First-principles data

Ba2TiS4 (P21/c) / r2SCAN+rVV10 / elastic stiffness constant C44 21.5 GPa / elastic stiffness constant C55 12.5 GPa / elastic stiffness constant C66 22.3 GPa / elastic stiffness constant C15 -9.1 GPa / elastic stiffness constant C25 1.7 GPa / elastic stiffness constant C35 0.9 GPa
YTi2Si4 (Immm) / r2SCAN meta-GGA / elastic stiffness constant C11 215 GPa / elastic stiffness constant C12 80.1 GPa / elastic stiffness constant C13 91.0 GPa / elastic stiffness constant C22 174 GPa / elastic stiffness constant C23 67.4 GPa / elastic stiffness constant C33 274 GPa
Cu4NbTi (Immm, no. 71) / r2SCAN meta-GGA / elastic stiffness constant C11 295 GPa / elastic stiffness constant C12 90.5 GPa / elastic stiffness constant C13 117 GPa / elastic stiffness constant C22 304 GPa / elastic stiffness constant C23 92.6 GPa / elastic stiffness constant C33 295 GPa
InZr3S (Cmcm, no. 63) / r2SCAN meta-GGA / elastic stiffness constant C11 161 GPa / elastic stiffness constant C12 114 GPa / elastic stiffness constant C13 80.4 GPa / elastic stiffness constant C22 154 GPa / elastic stiffness constant C23 70.6 GPa / elastic stiffness constant C33 232 GPa
Sr4Te3 (R-3m, no. 166) / r2SCAN+rVV10 / elastic stiffness constant C11 47.9 GPa / elastic stiffness constant C12 17.9 GPa / elastic stiffness constant C13 17.5 GPa / elastic stiffness constant C33 51.7 GPa / elastic stiffness constant C44 15.4 GPa / elastic stiffness constant C14 -1.7 GPa
KNpO11N3 (C2/c, no. 15) / r2SCAN meta-GGA / elastic stiffness constant C44 3.6 GPa / elastic stiffness constant C55 7.3 GPa / elastic stiffness constant C66 3.8 GPa / elastic stiffness constant C15 -4.6 GPa / elastic stiffness constant C25 -1.2 GPa / elastic stiffness constant C35 2.2 GPa
C14H14Cu2I2N4 (C2/c, no. 15) / r2SCAN+rVV10 / elastic stiffness constant C44 6.1 GPa / elastic stiffness constant C55 7.2 GPa / elastic stiffness constant C66 10.6 GPa / elastic stiffness constant C15 -2.5 GPa / elastic stiffness constant C25 -2.2 GPa / elastic stiffness constant C35 4.3 GPa
Al2ZnPt5 (Cmmm, no. 65) / r2SCAN meta-GGA / elastic stiffness constant C11 304 GPa / elastic stiffness constant C12 186 GPa / elastic stiffness constant C13 182 GPa / elastic stiffness constant C22 326 GPa / elastic stiffness constant C23 164 GPa / elastic stiffness constant C33 326 GPa
Ba2FeHfO6 (Fm-3m) / r2SCAN+U / elastic stiffness constant C11 212 GPa / elastic stiffness constant C12 123 GPa / elastic stiffness constant C44 104 GPa
Zn6PtPd (P4/mmm, no. 123) / r2SCAN meta-GGA / elastic stiffness constant C11 169 GPa / elastic stiffness constant C12 120 GPa / elastic stiffness constant C13 128 GPa / elastic stiffness constant C33 165 GPa / elastic stiffness constant C44 70.1 GPa / elastic stiffness constant C66 64.5 GPa
Ba2ZnN2 (I4/mmm) / r2SCAN meta-GGA / elastic stiffness constant C11 91.1 GPa / elastic stiffness constant C12 29.5 GPa / elastic stiffness constant C13 40.7 GPa / elastic stiffness constant C33 133 GPa / elastic stiffness constant C44 15.1 GPa / elastic stiffness constant C66 36.3 GPa
ordered Hg0.25Cd0.75O (Pmn2_1, no. 31) / r2SCAN meta-GGA / elastic stiffness constant C44 15.2 GPa / elastic stiffness constant C55 15.2 GPa / elastic stiffness constant C66 9.4 GPa
C8H10Br3Cu2NO2 (P-1, no. 2) / r2SCAN+rVV10 / elastic stiffness constant C45 -0.5 GPa / elastic stiffness constant C46 0.4 GPa / elastic stiffness constant C56 4.5 GPa
Ir2La2Ge (C2/c, no. 15) / r2SCAN meta-GGA / elastic stiffness constant C44 26.9 GPa / elastic stiffness constant C55 41.3 GPa / elastic stiffness constant C66 38.1 GPa / elastic stiffness constant C15 -4.4 GPa / elastic stiffness constant C25 10.6 GPa / elastic stiffness constant C35 -5.0 GPa
MoNbCa2O6 (P2_1/c, no. 14) / r2SCAN+U / elastic stiffness constant C11 265 GPa / elastic stiffness constant C12 149 GPa / elastic stiffness constant C13 91.9 GPa / elastic stiffness constant C22 299 GPa / elastic stiffness constant C23 93.8 GPa / elastic stiffness constant C33 322 GPa
SrNb2O6 (strontium metaniobate) (C2/m, no. 12) / r2SCAN meta-GGA / elastic stiffness constant C44 50.4 GPa / elastic stiffness constant C55 61.8 GPa / elastic stiffness constant C66 44.0 GPa / elastic stiffness constant C15 25.1 GPa / elastic stiffness constant C25 12.5 GPa / elastic stiffness constant C35 -3.2 GPa
AlPtIrTi (I-4m2, no. 119) / r2SCAN meta-GGA / elastic stiffness constant C11 328 GPa / elastic stiffness constant C12 212 GPa / elastic stiffness constant C13 160 GPa / elastic stiffness constant C33 387 GPa / elastic stiffness constant C44 96.9 GPa / elastic stiffness constant C66 197 GPa
AlZn5Ni6 (P2/m, no. 10) / r2SCAN meta-GGA / elastic stiffness constant C46 22.1 GPa
V2CoNiIr2Al2 (P-4m2) / r2SCAN meta-GGA / elastic stiffness constant C11 373 GPa / elastic stiffness constant C12 93.7 GPa / elastic stiffness constant C13 212 GPa / elastic stiffness constant C33 241 GPa / elastic stiffness constant C44 146 GPa / elastic stiffness constant C66 36.6 GPa
srebrodolskite (dicalcium ferrite) / r2SCAN+U / elastic stiffness constant C44 68.6 GPa / elastic stiffness constant C55 53.3 GPa / elastic stiffness constant C66 65.6 GPa
NbCoB3 (Cmcm) / r2SCAN meta-GGA / elastic stiffness constant C11 521 GPa / elastic stiffness constant C12 166 GPa / elastic stiffness constant C13 167 GPa / elastic stiffness constant C22 650 GPa / elastic stiffness constant C23 137 GPa / elastic stiffness constant C33 609 GPa
Sn3TiCa4Si4O20 (P-1, no. 2) / r2SCAN meta-GGA / elastic stiffness constant C24 -14.9 GPa / elastic stiffness constant C25 -23.6 GPa / elastic stiffness constant C26 9.1 GPa / elastic stiffness constant C34 -39.3 GPa / elastic stiffness constant C35 18.8 GPa / elastic stiffness constant C36 -17.0 GPa
Bi3GaIn12 (P4/mmm, no. 123) / r2SCAN meta-GGA (remark: elastically unstable) / elastic stiffness constant C11 38.4 GPa / elastic stiffness constant C12 43.6 GPa / elastic stiffness constant C13 37.3 GPa / elastic stiffness constant C33 44.6 GPa / elastic stiffness constant C44 4.6 GPa / elastic stiffness constant C66 4.1 GPa
Bi2MnSe4 (manganese bismuth selenide) (C2/m, no. 12) / r2SCAN+rVV10 / elastic stiffness constant C44 32.8 GPa / elastic stiffness constant C55 25.2 GPa / elastic stiffness constant C66 11.7 GPa / elastic stiffness constant C15 -7.0 GPa / elastic stiffness constant C25 4.9 GPa / elastic stiffness constant C35 2.2 GPa